Calculated properties

| formula | space group | case | theory | calculated Eg [eV] | observed |
|---|---|---|---|---|---|
| Pb5HgSe3Te3 | P3m1 | - | HSE06 | 0.8 | - |
| YAlO3 | R3c | on the lattice of BiAlO3 | HSE06 | 6.8 | - |
| TiInSn | Cmcm | - | HSE06 | 0.0 | - |
| ordered Mg0.5Zn0.5O | R3m | (0001) plane strained biaxially by +2%, remaining dimensions unchanged | HSE06@PBE | 3.3 | Mg0.5Zn0.5O (alloy): band gap = 4.5 eV (film, metastable solid solution) |
| Li2YAlSeS3 | Pm | on the lattice of Li2YScSeS3 | AM05 | 1.4 | - |
| BeGeAs2 | I-42d | - | HSE06 | 1.3 | - |
| MgCdZnSe3 | Imm2 | - | LDA | 1.1 | - |
| Ba2PbF6 | Immm | biaxially strained by +0.8% in the (010) plane | DD-RSH-CAM | 8.8 | - |